DFT results

CsKNpCl6 (P-31c) was studied in r²SCAN+rVV10, where its computed band gap equals 1.83 eV.
rhombohedral InNa4O8Rh3 (R-3m, no. 166) was studied in DFT-r2SCAN, where its electrons per atom (filled shells, O 2p) equals 5.0 and its band centre from the valence band top (filled shells, O 2p) equals -3.98 eV.
ullmannite-type PdSbTe was studied in DFT-r2SCAN, where its states at the Fermi level equals 0.44 per eV per atom.
Within DFT-r2SCAN, cubic Ag2O7Ta2 (Fd-3m, no. 227) is found to have a states at the Fermi level of 0.31 per eV per atom.
Within DFT-r2SCAN, PrMgSn (Pnma) is found to have a states at the Fermi level of 0.45 per eV per atom.
hexagonal Ac3Cl3MoO6 (P6_3/m, no. 176) was studied in DFT-r2SCAN, where its quadrupole coupling size (Cl) equals 5.82 MHz and its highest NQR line (Cl) equals 3.01 MHz.
Within r²SCAN+rVV10, Rb3K2CuAs2 (R-3m) is found to have an electron mass (in the ab plane) of 0.25 m_e and an electron mass (along c) of 0.22 m_e.
triclinic C12H28O4P2PtS4 (P-1, no. 2) was studied in r²SCAN+rVV10, where its bulk over shear modulus equals 2.25, its longitudinal sound speed equals 2.78 km/s, its transverse sound speed equals 1.47 km/s, its mean sound speed equals 1.64 km/s, its Debye temperature equals 225 K and its minimum lattice thermal conductivity equals 0.67 W/(m K).